Simulation summary

The reaction O-InMe2* + O3 → O-InMe(CH2-OOOH)* (oxidant's insertion; following O-H* + InMe3 → O-InMe2* + CH4; the grafted In is bonded to one O and one OH of the surface) on α-cristobalite SiO2(101) with 4.9 single silanols per nm² (1.63 nm² cell) was studied in ωB97M-V//r²SCAN+rVV10 (remark: not checked against measurements), where its reaction energy ΔE, separated reactants → product equals -2.12 eV and its reaction energy at the most stable site found, from separated reactants to product equals -2.51 eV.
The reaction HfCp(NMe2)3 → C11H22HfN3* + H* (by C-H scission; HfCp(NMe2)3 = (cyclopentadienyl)tris(dimethylamido)hafnium) at a full inhibitor layer of (dimethylamino)trimethylsilane (bound by SiMe3(NMe2) → SiC5H14N* + ½ H2; 1.9 per nm²) on Ru(0001) (clean surface) (1.57 nm² supercell) was studied in optB88-vdW//r²SCAN+rVV10 (remark: not checked against measurements; the inhibitors move aside, over an unknown barrier), where its reaction energy from the separated reactants to the adsorbed products equals -0.71 eV.
Within r²SCAN+rVV10//rev-vdW-DF2, the NH2* + O* → NH* + OH* step on the (110) surface of IrAl with mixed Al/Ir termination (remark: not checked against measurements) is found to have a ΔE of reaction with adsorbates at infinite separation of 0.16 eV.
Within RPBE//rev-vdW-DF2, decomposition of adsorbed SiF3CH3 to adsorbed CH3 and adsorbed SiF3 on Ni/Si-terminated NiSi(111) (remark: not checked against measurements) is found to have a ΔE of reaction with adsorbates at infinite separation of -0.78 eV.
surface decomposition of SiH2* to SiH* + H* on the Si termination of TiSi2(111) in the C54 phase was studied in r²SCAN+rVV10//rev-vdW-DF2 (remark: not checked against measurements), where its ΔE of reaction with adsorbates at infinite separation equals -0.04 eV.
The reaction Si(nPr)Cl3 → Si(nPr)Cl2* + Cl* (Si(nPr)Cl3 = trichloro(propyl)silane) on clean TiN(100) surface (1.16 nm² supercell) was studied in optB88-vdW//r²SCAN+rVV10 (remark: not checked against measurements), where its reaction energy from the separated reactants to the adsorbed products equals -1.99 eV.
Within rev-vdW-DF2, the reaction Al(N(CH3)2)(Me-amd)* → Al(Me-amd)* + N(CH3)2* on Al/Sc-terminated Al3Sc(111) (Me-amd: N,N'-dimethylacetamidinate) (remark: this method puts whole depositions too far uphill) is found to have a ΔE of reaction with adsorbates at infinite separation of 0.61 eV.
The etch step *NbF4 + *F → NbF5(g) (the Nb is an adatom, and takes F from the terrace) on Nb(110) with 7.3 F per nm² on its terrace (1.23 nm² cell) was studied in RPBE//r²SCAN+rVV10 (remark: not checked against measurements), where its reaction energy to the separated products equals 1.67 eV, its reaction energy with the adsorbed products as the final state equals 0.96 eV, its desorption energy of the product molecule equals 0.72 eV, its reaction energy, final state the adsorbed product in its most stable form found equals 0.66 eV and its desorption energy of the gaseous product relative to its most stable adsorbed state found equals 1.02 eV.
SiH2Cl2* → SiH2Cl* + Cl* on the Si-terminated Mo3Si(110) surface was studied in rev-vdW-DF2 (remark: not checked against measurements), where its ΔE of reaction with adsorbates at infinite separation equals 0.11 eV.
Within optB88-vdW//rev-vdW-DF2, C2H5* → CH3CH* + H* on the Si-terminated TaSi2(10-12) surface (remark: not checked against measurements) is found to have a ΔE of reaction with adsorbates at infinite separation of 0.21 eV.
Within r²SCAN+rVV10//rev-vdW-DF2, SiCl(a) + H(a) → HCl(a) + Si(a) on Ni(111) (remark: not checked against measurements) is found to have a ΔE of reaction with adsorbates at infinite separation of 1.82 eV.
Within PBE0-D3(BJ) on r²SCAN+rVV10 geometries, the reaction Si-N + H2S → Si-SH + H-N of one molecule with one Si-N bond in non-crystalline Si3N4 (one bond chosen for a low-lying TS, d(Si–N) = 1.82 Å, ∠Si–N–Si = 90° and 134° from this bond, 4 N on the attacked Si, 3 Si on the leaving N) (remark: the same calculation in r2SCAN+rVV10 missed its lab check on reaction energies; a learned potential made the glass; other bonds change too) is found to have a ΔE_rxn (vs. free molecule + empty glass, negative = favourable) of 0.80 eV.
CH2CH* → CH2* + CH* on TiSi(210) (Si-term., b < c < a) was studied in optB88-vdW//rev-vdW-DF2 (remark: not checked against measurements), where its ΔE of reaction with adsorbates at infinite separation equals 0.15 eV.
The reaction H(g) + H* → H2(g) (abstraction by a radical) at a surface Si atom on Si(001)-(2×1)-H surface (2.36 nm² surface cell) was studied in RPBE//r²SCAN+rVV10 (remark: not checked against measurements), where its overall reaction energy, from separated reactants to separated products equals -1.22 eV, its reaction energy to the adsorbed product state, referenced to the separated reactants, before desorption equals -1.22 eV and its desorption energy E_des (gaseous product) equals 0.00 eV.
SiHBr2(ads) → SiBr2(ads) + H(ads) on the Mo(111) surface was studied in r²SCAN+rVV10//rev-vdW-DF2 (remark: not checked against measurements), where its ΔE of reaction with adsorbates at infinite separation equals -0.32 eV.
The reaction O-H* + MoO2Cl2 → O-MoO2Cl* + HCl at a full inhibitor layer of aniline (bound by aniline + OH* → C6H6N* + H2O; 4.5 per nm²) on amorphous Al2O3 surface with an OH density of 7.2 nm⁻² (1.11 nm² supercell) was studied in HSE06-D3(BJ)//r²SCAN+rVV10 (remark: not checked against measurements; one patch of a glass that a learned potential made; the slab has a lower form), where its energy of the separated products relative to the separated reactants equals 0.72 eV.